Calculations on the La(Zr)-Cl(O) associate in monoclinic ZrO2 (P2_1/c) (charge +1, spin 1/2, on the O site with 3 Zr at a mean 2.09 Å, about C1 symmetry) with DD-PBE0 on HSE06 geometries (remark: this charge is never the stable one) yield a total chlorine spin population of 0.15 electrons, a total lanthanum spin population of 0.00 electrons, a total oxygen spin population of 0.86 electrons and a total zirconium spin population of -0.01 electrons.